Calculated properties

r2SCAN gives Ti10Zn8AlGa [I4/mmm] an average volume per atom of 15.3 Å³/atom.

HSE06 gives LiAlSe2 [I-42d] (-1.6% axial strain in the [100] direction) an average volume per atom of 23.0 Å³/atom.